{"formula": "rhombohedral ZrCo3B2", "sg": "R-3m", "case": "tantalum substitutional on zirconium (site 1 of 2), 1 in every 6 substituted", "xc": "hybrid DFT (HSE06)", "ΔE_sub [eV]": 0.51}
{"formula": "Ti2PtPdIn2", "sg": "P-6m2", "case": "Pb substituting for In (next to 3 Pd, 2 Pt and 6 Ti), 1 in 12", "xc": "SevenNet-0 (machine-learned potential)", "ΔE_sub [eV]": 0.83}
{"formula": "SnGeSi4", "sg": "I-4m2", "case": "Sb substituting for Sn, 1 in 5", "xc": "DFT-LDA", "remark": "doubtful: it includes the strain energy of another functional's geometry", "ΔE_sub [eV]": 0.48}
{"formula": "Ba5Ga5Sn", "sg": "P-6m2", "case": "Y substituting for Ba (14-fold site), 1 in 15", "xc": "DFT (r2SCAN)", "ΔE_sub [eV]": 0.31}
{"formula": "ThSi2-type yttrium disilicide", "case": "scandium substitutional on yttrium, 1 in every 10 substituted", "xc": "SevenNet-0 (machine-learned potential)", "ΔE_sub [eV]": 0.47}
{"formula": "cubic Y2ZnAl", "sg": "Fm-3m", "case": "magnesium substitutional on zinc, 1 in every 8 substituted", "xc": "DFT (r2SCAN)", "ΔE_sub [eV]": 0.33}
{"formula": "Hf4CN2", "sg": "I-4m2", "case": "Cl substituting for N (site 1 of 2), 1 in 10", "xc": "DFT (PBEsol)", "remark": "doubtful: two programs disagree under PBEsol", "ΔE_sub [eV]": 3.48}
{"formula": "3R-silver aluminum oxide", "case": "rhodium substitutional on aluminum, 1 in every 13 substituted", "xc": "r2SCAN+SOC", "ΔE_sub [eV]": 5.82}
{"formula": "famatinite (Cu3SbS4)", "case": "manganese substitutional on antimony, 1 in every 4 substituted", "xc": "MS1", "remark": "doubtful: it includes the strain energy of another functional's geometry", "ΔE_sub [eV]": -1.32}
{"formula": "cubic TaW7", "sg": "Pm-3", "case": "hafnium substitutional on tantalum, 1 in every 8 substituted", "xc": "OFR2", "remark": "doubtful: it includes the strain energy of another functional's geometry", "ΔE_sub [eV]": 0.68}
{"formula": "BaLaZn2Si2", "sg": "P-3m1", "case": "Mg substituting for Zn, 1 in 8", "xc": "PET-MAD-S 1.6 (machine-learned potential)", "ΔE_sub [eV]": 0.56}
{"formula": "hexagonal Sr5Bi3", "sg": "P6_3/mcm", "case": "europium substitutional on strontium (14-fold site), 1 in every 20 substituted", "xc": "DFT (r2SCAN)", "remark": "doubtful: the cells may be in different spin or electronic states, so their differences needn't come from the stated change", "ΔE_sub [eV]": -0.42}